Computed values

r²SCAN+rVV10 predicts that the band of the symmetric C-H stretch of CH3 bonded to C (3 modes per cell) at the reacting site after the step Si-H* + Hf(NEtMe)4 → Si-Hf(NEtMe)3* + HNEtMe on Si(111) with each topmost Si atom capped by a single H (simulation cell of 1.2 nm²) (remark: not checked against measurements; this method's intensities are noisy on Si and Ge, and weak ones by twofold or more; the product may have lower forms) has an infrared intensity (per cell, field normal to the surface) of 0.0 km/mol.

r²SCAN+rVV10 predicts that the band of the O-H stretch of weakly hydrogen-bonded OH bonded to two Al (mixed with the O-H stretch of hydrogen-bonded OH bonded to two Al; one mode per cell) at the reacting site after the step O-H* + MoF6 → O-MoF5* + HF on hydroxylated α-Al2O3(0001), with 15.3 bridging OH per nm² (1.4 nm² cell) (remark: not checked against measurements; the product may have lower forms) has an infrared intensity (per cell, field normal to the surface) of 56 km/mol.

DFT-PBEsol predicts that the band of the bend of SiH bonded to two Cl and O (the lower in wavenumber of 2 such; one mode per cell) at the reacting site after the step O-H* + SiHCl3 → O-SiHCl2* + HCl on amorphous SiO₂ surface with 4.1 OH groups per nm² (simulation cell of 1.5 nm²) (remark: not checked against measurements; one small patch, and a learned potential made the glass; the product may have lower forms; rough, from few k-points) has an infrared intensity (per cell, summed over both in-plane directions) of 74 km/mol.

DFT-PBEsol predicts that the band of the torsion of OH bonded to Hf (mixed with the Hf-O stretch of OH bonded to Hf; one mode per cell) at the reacting site before the step OH* + EtSH → SEt* + H2O on (-111) facet of monoclinic HfO₂ hydroxylated to 2.3 terminal and 2.3 bridging OH sites per nm² (simulation cell of 1.3 nm²) (remark: not checked against measurements; rough, from few k-points) has an infrared intensity (per cell, summed over both in-plane directions) of 41 km/mol.

DFT-PBEsol predicts that the band of the N-C stretch of CH3 bonded to N (mixed with the skeletal bend at Hf bonded to three N and O; N-C stretch of CH2 bonded to C and N; the higher in wavenumber of 2 such; 3 modes per cell) at the reacting site after the step O-H* + Hf(NEtMe)4 → O-Hf(NEtMe)3* + HNEtMe on Ge(100)-(2×1), with one OH and one H on each dimer, and every OH on the same side of the row (1.3 nm² cell) (remark: not checked against measurements; the product may have lower forms; rough, from few k-points) has an infrared intensity (per cell, summed over both in-plane directions) of 140 km/mol.

r²SCAN+rVV10 predicts that the band of the symmetric C-H stretch of CH3 bonded to N (2 modes per cell) at the reacting site after the step SiMe3(NMe2) → SiMe3* + NMe2* on bare AlN(10-10) (simulation cell of 0.9 nm²) (remark: not checked against measurements; the product may have lower forms) has an infrared intensity (per cell, field normal to the surface) of 13 km/mol.

rev-vdW-DF2 predicts that the band of the rock of NH2 bonded to two Si (one mode per cell) at the reacting site before the step N-MoF5* + N2H4 → N-MoF4(NHNH2)* + HF (earlier: MoF6 binds at N-H and loses F as HF; one surface proton had also moved) on β-Si3N4(0001) with 6.0 NH2 and 6.0 NH per nm² (1.5 nm² cell) (remark: not checked against measurements; less sure, as it couples to atoms that were held) has an infrared intensity (per cell, field normal to the surface) of 1.6 km/mol.

DFT-PBEsol gives the band of the twist of NH2 bonded to two Ru (one mode per cell) at the reacting site after the step NH3 → NH2* + H* (NH3 dissociates at a bond to H) on bare Ru(0001) (1.0 nm² cell) (remark: not checked against measurements; the product may have lower forms) an infrared intensity (per cell, field normal to the surface) of 0.0 km/mol.